Computed values

- α-lithium aluminum hexahydride, uniaxial strain ∥ [0001]: +2%: DFT (PBEsol) lowest optical-branch frequency at the BZ center (negative for an imaginary mode) 186.0 cm⁻¹, average high-frequency dielectric constant 3.970, long-wavelength index of refraction (isotropic average) 1.992, optical birefringence (extraordinary minus ordinary) -0.035
- Na2V6O13 in C2/m: r2SCAN meta-GGA total magnetic moment per atom 0.29 μ_B/atom
- Al4In7GaN12 in P3m1: r2SCAN meta-GGA formation enthalpy -0.54 eV atom⁻¹
- AlC2GaW4 in P-6m2, uniaxial strain ∥ [0001]: +1%: DFT-LDA calculated electronic band gap 0.00 eV
- Al3Cu in Pm-3m: SCAN lowest optical-branch frequency at the BZ center (negative for an imaginary mode) 111.5 cm⁻¹
- CaIPSr in Pmm2, P = 3 GPa: DFT (PBEsol) lattice parameter a 4.478 Å, b-axis length 4.530 Å, unit-cell edge length c 7.324 Å, crystal density 3.192 g/cm³, average distance from each atom to its closest neighbor 2.769 Å, minimum first-shell distance around I 3.078 Å
- Hf3S5Se3Zr in Pm, uniaxial strain ∥ [100]: +3%: PBE+D3(BJ) lattice parameter a 6.505 Å, b-axis length 3.634 Å, unit-cell edge length c 11.70 Å, crystal density 6.149 g/cm³, average distance from each atom to its closest neighbor 2.574 Å, minimum first-shell distance around Zr 2.552 Å
- Sn2Ge3Si3 in P3m1: DFT (PBE) (remark: doubtful) electronic DOS in a window of about ±0.2 eV centered on the Fermi energy 0.043 states/eV per atom